With DFT (r2SCAN), we obtain for Sc3NbN4 (space group P6_3/mmc, #194) a net spin moment of 0.0 μB/atom.
Calculations on CdBe4PoTe4 (space group Imm2) with r2SCAN+rVV10 yield a net spin moment of 0.0 μB/atom.
Calculations on Li2HfTeO6 (space group R-3) with DFT (r2SCAN) yield a net spin moment of 0.0 μB/atom.
Calculations on Na8Al6HSi6O26Br (space group P1, #1) with DFT (r2SCAN) yield a net spin moment of 0.0 μB/atom.
With DFT (PBEsol), we obtain for TiNi3Zn4 (space group R-3m, #166) a net spin moment of 0.0 μB/atom.
With hybrid DFT (HSE06), we obtain for layered LiCrO2 a net spin moment of 0.0 μB/atom.
Calculations on TaNi13Pd2Al4 (space group P4/mmm, #123) with DFT (r2SCAN) (remark: the magnetic order is undecided) yield a net spin moment of 0.1 μB/atom.
With DFT (r2SCAN), we obtain for Ba7Sr6Hg(O2)14 (space group P-1, #2) a net spin moment of 0.0 μB/atom.
Calculations on Ca3Zn3Te2O12 (space group Ia-3d) with DFT (r2SCAN) yield a net spin moment of 0.0 μB/atom.
Calculations on ScZrIr2 (space group P4/mmm) with HSEsol yield a net spin moment of 0.0 μB/atom.
Calculations on Ni6Ta2Mo2O17 (space group R32) with r2SCAN+U+rVV10 yield a net spin moment of 0.0 μB/atom.
Calculations on MgAl2SnN4 (space group Pmn2_1, #31) with DFT (r2SCAN) yield a net spin moment of 0.0 μB/atom.
With DFT (r2SCAN), we obtain for SrZnO2 (space group P4/mmm, #123) a net spin moment of 0.0 μB/atom.
Calculations on Ni9Zn2SbN3 (space group P4/mmm, #123) with DFT (r2SCAN) yield a net spin moment of 0.0 μB/atom.
Calculations on CuSi2O5 (space group P-1) with r2SCAN+U+rVV10 (remark: the magnetic order is undecided) yield a net spin moment of 0.1 μB/atom.
Calculations on Al4GeO8 (space group P2_1/c, #14) with DFT (r2SCAN) yield a net spin moment of 0.0 μB/atom.
Calculations on NaLaO(SO4) (space group P21/c) with DFT (r2SCAN) yield a net spin moment of 0.0 μB/atom.
With DFT (r2SCAN), we obtain for Ni2GeSi3 (space group P4/nmm, #129) a net spin moment of 0.0 μB/atom.
With DFT (r2SCAN), we obtain for Zr2Ge2SbTe (space group P4mm, #99) a net spin moment of 0.0 μB/atom.
Calculations on TiV2O7 (space group R-3, #148) with r2SCAN+U yield a net spin moment of 0.0 μB/atom.
With r2SCAN+rVV10, we obtain for BaSrZnTeO6 (space group R-3) a net spin moment of 0.0 μB/atom.
Calculations on Ti4Ni2Pt3 (space group Cmmm) with DFT (r2SCAN) (remark: the magnetic order is undecided) yield a net spin moment of 0.1 μB/atom.
Calculations on RbSm2CuS4 (space group Cmcm, #63) with DFT (r2SCAN) (remark: 4f moments left out) yield a net spin moment of 0.0 μB/atom.
Calculations on Pa3Si (space group I4/mmm, #139) with DFT (r2SCAN) yield a net spin moment of 0.0 μB/atom.